Calculated properties

Crystal, Symmetry, Functional, Sommerfeld coefficient [mJ/(mol K²)]
magnesium iridium hydride (Mg₂IrH₆), Fm3̄m, PBEsol with the coupling to phonons, 22.96
lithium palladium hydride (LiPdH), P4/mmm, PBEsol with the coupling to phonons, 1.31